Calculated properties

1. single Mo adatom on the Pt(100) surface: r2SCAN+rVV10 distance to the nearest Pt atom (at the easiest hop's saddle) 2.33 Å, height above the clean surface's outermost atom (at the easiest hop's saddle) 1.72 Å, Bader charge (at the easiest hop's saddle) 0.93 e, magnitude of its Hirshfeld spin moment (at the easiest hop's saddle) 2.27 μB